First-principles data

Within harmonic transition-state theory on RPBE//rev-vdW-DF2, *SiH₃F → *SiH₂F + *H over Mo(110) (remark: it probably has a faster way to split) is found to have a log10 of the forward rate constant in s⁻¹ (200 °C) of 12.8, a log10 of the forward rate constant in s⁻¹ (300 °C) of 12.8, a log10 of the forward rate constant in s⁻¹ (400 °C) of 12.8, a log10 of the backward rate constant in s⁻¹ (300 °C, per site at unit coverages) of 8.6 and a log10 of the reaction probability per collision from the gas (300 °C) of 0.0. the reaction SiCl* + H* → HCl* + Si* on Rh(111) was studied in harmonic transition-state theory on optB88-vdW//rev-vdW-DF2 (remark: the same calculation in rev-vdW-DF2 missed its lab check on barriers; only an estimate, as no saddle converged), where its log10 of the forward rate constant in s⁻¹ (200 °C, per site at unit coverages) equals -3.1, its log10 of the forward rate constant in s⁻¹ (300 °C, per site at unit coverages) equals -0.1, its log10 of the forward rate constant in s⁻¹ (400 °C, per site at unit coverages) equals 2.0 and its log10 of the backward rate constant in s⁻¹ (300 °C, per site at unit coverages) equals 11.9. Within harmonic transition-state theory on RPBE//rev-vdW-DF2, *IrCl₃ → *IrCl₂ + *Cl over Ir(111) (remark: it probably has a faster way to split) is found to have a log10 of the forward rate constant in s⁻¹ (200 °C) of 8.3, a log10 of the forward rate constant in s⁻¹ (300 °C) of 9.1, a log10 of the forward rate constant in s⁻¹ (400 °C) of 9.6 and a log10 of the reaction probability per collision from the gas (300 °C) of 0.0. Within harmonic transition-state theory on r2SCAN+rVV10//rev-vdW-DF2, the decomposition of adsorbed SiI₃OC(CH₃)(CHC(CH₃)(O)) to adsorbed SiI₂OC(CH₃)(CHC(CH₃)(O)) and an adsorbed iodine atom on the silicon-terminated (011) surface of PtSi (indexed with b < a < c) (remark: the same calculation in rev-vdW-DF2 missed its lab check on barriers; a lower, chelated state may have been missed; the barrier may be too low, as DFT didn't follow the whole path) is found to have a log10 of the forward rate constant in s⁻¹ (200 °C) of 11.9, a log10 of the forward rate constant in s⁻¹ (300 °C) of 12.1 and a log10 of the forward rate constant in s⁻¹ (400 °C) of 12.2. the reaction Ti(CH3CH(CH2)CH3)Br3* + H* → TiBr3* + CH3CH(CH3)CH3* on Al-terminated γ-TiAl(110) was studied in harmonic transition-state theory on rev-vdW-DF2 (remark: this method missed its lab check on barriers; a much lower path may exist), where its log10 of the forward rate constant in s⁻¹ (200 °C, per site at unit coverages) equals -0.2, its log10 of the forward rate constant in s⁻¹ (300 °C, per site at unit coverages) equals 2.2, its log10 of the forward rate constant in s⁻¹ (400 °C, per site at unit coverages) equals 3.9 and its log10 of the backward rate constant in s⁻¹ (300 °C, per site at unit coverages) equals 0.7. H elimination from cyclo[CH₂CH₂CH₂CHCHCH]* on Ru(0001) to give chd* + H* (chd: 1,3-cyclohexadiene) was studied in harmonic transition-state theory on RPBE//rev-vdW-DF2, where its log10 of the forward rate constant in s⁻¹ (200 °C) equals 7.8, its log10 of the forward rate constant in s⁻¹ (300 °C) equals 8.7, its log10 of the forward rate constant in s⁻¹ (400 °C) equals 9.4 and its log10 of the backward rate constant in s⁻¹ (300 °C, per site at unit coverages) equals 7.2. Within harmonic transition-state theory on RPBE//rev-vdW-DF2, the CH₃C(CH)CH* fragmentation step giving CH₃CCH* + CH* on an W(110) slab is found to have a log10 of the forward rate constant in s⁻¹ (200 °C) of 10.9, a log10 of the forward rate constant in s⁻¹ (300 °C) of 11.3, a log10 of the forward rate constant in s⁻¹ (400 °C) of 11.5 and a log10 of the backward rate constant in s⁻¹ (300 °C, per site at unit coverages) of -3.2. Within harmonic transition-state theory on r2SCAN+rVV10//rev-vdW-DF2, the reaction cyclo[CH(SiCl2)CHCHCHCH]* → cyclo[CH(SiCl)CHCHCHCH]* + Cl* on Si-terminated hexagonal MoSi2(10-11) (remark: the same calculation in rev-vdW-DF2 missed its lab check on barriers) is found to have a log10 of the forward rate constant in s⁻¹ (200 °C) of 11.0, a log10 of the forward rate constant in s⁻¹ (300 °C) of 11.2, a log10 of the forward rate constant in s⁻¹ (400 °C) of 11.5 and a log10 of the backward rate constant in s⁻¹ (300 °C, per site at unit coverages) of 7.1. the elementary step Si₂H₆* → SiH₃SiH₂* + H* on the Si-terminated (210) surface of HfSi (cell with b < c < a) was studied in harmonic transition-state theory on optB88-vdW//rev-vdW-DF2 (remark: the same calculation in rev-vdW-DF2 missed its lab check on barriers), where its log10 of the forward rate constant in s⁻¹ (200 °C) equals 11.2, its log10 of the forward rate constant in s⁻¹ (300 °C) equals 11.6, its log10 of the forward rate constant in s⁻¹ (400 °C) equals 11.9, its log10 of the backward rate constant in s⁻¹ (300 °C, per site at unit coverages) equals 8.4 and its log10 of the reaction probability per collision from the gas (300 °C) equals 0.0. Within harmonic transition-state theory on RPBE//rev-vdW-DF2, the elementary step CH₂OH* → HCHO* + H* at the Co/Si-terminated (100) surface of CoSi is found to have a log10 of the forward rate constant in s⁻¹ (200 °C) of 6.9, a log10 of the forward rate constant in s⁻¹ (300 °C) of 8.0, a log10 of the forward rate constant in s⁻¹ (400 °C) of 8.7 and a log10 of the backward rate constant in s⁻¹ (300 °C, per site at unit coverages) of 4.8. the reaction CHCHCHCHCHC* → CHCCHCHCHC* + H* on Ru/Si-terminated CsCl-type RuSi(110) was studied in harmonic transition-state theory on rev-vdW-DF2 (remark: this method missed its lab check on barriers; the barrier may be too low, as DFT didn't follow the whole path), where its log10 of the forward rate constant in s⁻¹ (200 °C) equals 4.9, its log10 of the forward rate constant in s⁻¹ (300 °C) equals 6.4, its log10 of the forward rate constant in s⁻¹ (400 °C) equals 7.5 and its log10 of the backward rate constant in s⁻¹ (300 °C, per site at unit coverages) equals 5.7. the dissociation step Al(N(CH₃)₂)Cl_ads → Al(N(CH₃)₂)_ads + Cl_ads at the Al/Ni-terminated (110) face of NiAl was studied in harmonic transition-state theory on optB88-vdW//rev-vdW-DF2 (remark: the same calculation in rev-vdW-DF2 missed its lab check on barriers), where its log10 of the forward rate constant in s⁻¹ (200 °C) equals 3.0, its log10 of the forward rate constant in s⁻¹ (300 °C) equals 4.9, its log10 of the forward rate constant in s⁻¹ (400 °C) equals 6.3 and its log10 of the backward rate constant in s⁻¹ (300 °C, per site at unit coverages) equals 12.6.